| formula | symmetry | system | method | remark | result |
|---|---|---|---|---|---|
| Cs2TaOCl5 | I4mm | - | DFT-HSE06 | - | average volume per atom 31.8 A^3/atom |
| sodium silver selenide (NaAgSe) | F-43m, no. 216 | - | RPA@r2SCAN | - | formation energy -0.70 eV/atom |
| Zn6SeSTe4 | I222 | - | DFT-HSE06 | - | maximum first-shell bond length around sulfur 2.454 Å |
| intermetallic NbW | Cmmm, no. 65 | - | OFR2 | - | average volume per atom 16.5 A^3/atom |
| Cs4BeP2 | R-3m | - | DFT-HSE06 | - | electron effective mass 0.34 m₀ |
| intermetallic La4Mg3Ga | R-3m, no. 166 | - | DFT-HSE06 | - | lowest q = 0 optical phonon frequency ν_opt (minus sign if imaginary) 63.56 cm-1 |
| TaIrPtAl | R3m | - | N12 | doubtful: it relaxed to a cell whose proportions differ from the given one's by over 8% | formation energy -0.60 eV/atom |
| barium lanthanum nickel arsenide (BaLaNi2As2) | P-3m1, no. 164 | - | DFT-r2SCAN | - | electron-phonon resistivity at 300 K 24.6 μΩ·cm |
| Ba6SeTe3S2 | C2 | - | DD-r2SCANH | - | calculated minimum direct band gap 3.176 eV |
| KNaYScSe4 | P2/m | - | DFT-PBEsol | - | calculated minimum direct band gap 1.423 eV |
| MgHfNi2 | Fm-3m | - | DFT-r2SCAN | - | density 9.078 g/cm3; average distance from each atom to its closest neighbor 2.669 Å; cell parameter a 6.165 Å; mean bond length between the Ni site and its 8 nearest neighbours 2.669 Å |
| intermetallic RhIn2 | Fm-3m, no. 225 | - | BEEF-vdW | - | density of states within about 0.2 eV of the Fermi energy 0.552 states/eV per atom; avg. Fermi velocity v_F 8.022 10⁵ m/s; isotropic shear modulus μ (Hill approximation) 26.40 GPa; polycrystalline Young's modulus (Hill) 71.61 GPa; elastic modulus C11 117.8 GPa; elastic modulus C12 65.66 GPa |
| CsRbV2N4 | F-43m | +2% uniaxial strain along [110], other dimensions held | DD-RSH-CAM | - | calculated energy band gap 1.31 eV |
| SrCaAsCl | R3m, no. 160 | - | DFT-PBEsol | - | ε_s 14.9 |
| KGaC2O6 | R-3 | - | DFT-PBEsol | without LO-TO splitting | highest-frequency Γ mode without LO–TO splitting 1404 cm-1 |
| intermetallic CuZr2 | C2/m, no. 12 | at a pressure of 2.5 GPa | DFT-r2SCAN | - | maximum first-shell bond length around zirconium 3.292 Å; volume change -2.200 % |